Computed values

[GFN1-xTB (tight binding)] NbSe2 (niobium diselenide), 2D form, biaxial in-plane strain ε = -2.4%: lowest optical phonon frequency at Γ (imaginary shown as negative) = 96.92 1/cm
[r2SCAN] ordered ZrS0.5Se1.5, 2D form: theoretical min. direct gap = 0.709 eV
[PBE] zinc-blende Si0.5Ge0.5 (space group F-43m, no. 216): theoretical min. direct gap = 1.674 eV
[r2SCAN] InLa2O6Sc (space group Fm-3m, no. 225): volume = 13.8 Å³/atom